r2SCAN+rVV10 run on (100) LiF, top Li atom (originally bonded to 5 F) carrying 1 NH2 (the surface has 1 F fewer), 1.18 nm^2 surface supercell finished: Bader atomic charge of Li = 0.91 e, total Bader charge of the ligands = -0.87 e, Δz of the Li atom (positive outward) = 0.02 Å, shortest bond distance from the Li atom to the surface = 1.95 Å, no. of Li-surface bonds left = 4
r2SCAN+rVV10 run on antimonselite (Sb2Se3), Li-on-Sb substitution (Li_Sb), 4c Wyckoff site, 6 Se neighbors, mean distance 2.95 Å finished: Q_Bader(Li), q = 0 = 0.90 e, Q_Bader(Li), q = -2 = 0.90 e
r2SCAN meta-GGA run on ordered Ga0.125Al0.875N (#8), Li-on-Ga substitution (Li_Ga), atomically ordered alloy (remark: this charge state isn't settled) finished: Q_Bader(Li), q = +4 = 0.85 e
r2SCAN meta-GGA run on zinc-blende GaP (#216), interstitial Li atom (Li_i) finished: Q_Bader(Li), q = +1 = 0.86 e